First-principles data

## gaseous Ir(thd)(CO), name: carbonyl(2,2,6,6-tetramethyl-3,5-heptanedionato)iridium
ωB97M-V//ωB97X-D3(BJ) results
remark: not checked against measurements
vertical ionization potential: 7.36 eV
adiabatic IE: 7.19 eV
EA_vert: 1.04 eV
EA_ad: 1.63 eV
vertical electron detachment energy of the anion: 2.25 eV

## SiH$_3$Cl* → SiH$_3$* + Cl* on Si-terminated TiSi(210) (b < c < a)
harmonic transition-state theory on RPBE//rev-vdW-DF2 results
200 °C forward rate constant, log10(k/s⁻¹): 12.1
300 °C forward rate constant, log10(k/s⁻¹): 12.2
400 °C forward rate constant, log10(k/s⁻¹): 12.3
log10 of the reverse rate constant in s⁻¹ at 300 °C, per site at unit coverages: 9.1
log10 of the reactive sticking coefficient at 300 °C: -0.7

## Br–Br pair (neutral atoms, isolated), lowest state found, E$_{int}$/V$_{nn}$, with V$_{nn}$ the nuclear repulsion energy
scalar-relativistic r2SCAN results
remark: not checked against measurements
screening function Φ(R = 0.3 Å): 0.134
screening function Φ(R = 0.35 Å): 0.106
screening function Φ(R = 0.4 Å): 0.0842
screening function Φ(R = 0.45 Å): 0.0675
screening function Φ(R = 0.5 Å): 0.0552
screening function Φ(R = 0.6 Å): 0.0373

## free-standing monolayer 2H-MoSe2
r2SCAN+rVV10 results
calculated energy gap: 1.57 eV

## Y–Ge co-doped polar o-phase Hf$_{0.5}$Zr$_{0.5}$O$_2$ (Pca2_1) with Y on 6.25% and Ge on 3.12% of cation sites, compensated by vacancies on 1.56% of O sites, cell and ions relaxed to zero stress, single Zr$_{15}$Hf$_{14}$Y$_2$GeO$_{63}$ SQS cell
DFT (LDA) results
remark: not checked against measurements
a-axis lattice constant: 5.192 Å
unit-cell parameter b: 5.014 Å
c-axis length: 5.038 Å

## BCl$_3$ on clean Ti(0001), molecular adsorption, coverage 0.84 nm⁻²
r2SCAN+rVV10 results
remark: the slab's magnetism is unchecked; the slab's magnetism is probably much exaggerated; at best metastable, as a reacted form is lower in r2SCAN+rVV10
adsorbate-induced work function change: -0.01 eV
absolute value of the Hirshfeld magnetic moment on the adsorbate: 0.38 μ_B

## C–O bond scission in CO* to give C* + O* on the Ru(0001) surface precovered with 9.8 CO/nm², 1.02 nm² of surface per periodic cell
harmonic transition-state theory on RPBE//rev-vdW-DF2 results
200 °C forward rate constant, log10(k/s⁻¹): -16.3
300 °C forward rate constant, log10(k/s⁻¹): -11.3
400 °C forward rate constant, log10(k/s⁻¹): -7.8
log10 of the reverse rate constant in s⁻¹ at 300 °C, per site at unit coverages: -3.3
common logarithm of the reaction probability per surface collision from the gas phase at 300 °C, layer blocking not included: -19.6

## magnesium monoxide, interstitial platinum atom
hybrid DFT (HSE06) results
remark: a lower state may be missing; a charge may not be stable; this method missed its lab check on levels
luminescence band width at 300 K for capture of an electron by the defect with charge +1: 0.79 eV

## C$_2$H$_4$* → CH$_2$CH* + H* on Mo(321)
optB88-vdW//rev-vdW-DF2 results
remark: the same calculation in rev-vdW-DF2 missed its lab check
activation barrier relative to the adsorbed reactant: 0.62 eV
TS energy vs. gas-phase reactant: -0.99 eV

## SiH2(NEt2)2 adsorbed on a free monolayer of MoS2, molecular adsorption, coverage 0.72 nm⁻²
r2SCAN+rVV10 results
remark: not checked against measurements
E$_{slab}$+ads − E$_{slab}$ − E$_{ads}$,free: -0.68 eV

## the gas-phase reaction AlCl2(NiPr2) → AlHCl2 + iPrN=CMe2
transition-state theory on r2SCAN-D4//PBE0-D3(BJ) results
remark: not checked against measurements; the saddle lies below the separated products
log10 k$_{uni}$ (s⁻¹) in the high-pressure limit at 200 °C: 1.1
log10 k$_{uni}$ (s⁻¹) in the high-pressure limit at 300 °C: 3.2
log10 k$_{uni}$ (s⁻¹) in the high-pressure limit at 400 °C: 4.8

## polar Pca2₁ phase of Hf$_{0.5}$Zr$_{0.5}$O$_2$ with 6.25 cat.% Y and compensating vacancies on 1.56% of O sites, one Hf$_{15}$Zr$_{15}$Y$_2$O$_{63}$ quasi-random supercell as a single-domain (111) film, equibiaxial strain of -2%, Voigt axes set with 1 on the long axis and 3 on the polarization vector counted from the fluorite structure
DFT-PBEsol results
remark: not checked against measurements
elastic constant C$_{11}$: 397 GPa
elastic constant C$_{22}$: 386 GPa
elastic constant C$_{33}$: 377 GPa
elastic constant C$_{23}$: 137 GPa
elastic constant C$_{13}$: 140 GPa
elastic constant C$_{12}$: 174 GPa